[r²SCAN] low-density a-InGaZnO₄ (ρ = 4.75 g/cm³), Zn atom (bonded to 4 O; 2.89 Å from the defect) at interstitial H (charge -1; as a hydroxyl; nearest metals Zn at 2.3 Å, In at 2.6 Å, In at 2.7 Å, In at 2.8 Å and Ga at 2.9 Å) (remark: not checked against measurements; a learned potential made the glass; metals trap two of the electrons, and in HSE06 such forms are almost never as stable as charge +1; includes a lasting rearrangement of the glass; without the cell's charged background, about 0.2 eV higher per unit of positive charge; with the core hole its sign may differ): Zn 1s XPS binding energy shift (initial-state approximation) referenced to the mean of all Zn sites in the defect-free film = -0.15 eV, defect-induced initial-state shift in the Zn 1s binding energy of the same atom = 0.09 eV